Calculated properties

r2SCAN+rVV10 gives Al(100) slab, initially bare, with Br surface coverage of 3.1 atoms per square nanometre (cell area 1.27 nm²) (remark: a rebuilt layer, which a real surface needn't reach; from a provisional projection) a mean ICOHP of the intact back bonds to Al before the modification (surface Al bonded to 1 Br of the added atoms) of -2.01 eV and a mean ICOHP of the intact back bonds to Al after the modification (surface Al bonded to 1 Br of the added atoms) of -2.03 eV.
r2SCAN+rVV10 gives initially bare RuAl(110), after adsorbing 16.0 Cl per nm² (1.00 nm² cell) (remark: a rebuilt layer, which a real surface needn't reach; from a provisional projection; r2SCAN+rVV10's magnetism here may be an artefact) a mean ICOHP of the intact back bonds to Al before the modification (surface Ru bonded to 1 Cl of the added atoms) of -1.89 eV and a mean ICOHP of the intact back bonds to Al after the modification (surface Ru bonded to 1 Cl of the added atoms) of -1.74 eV.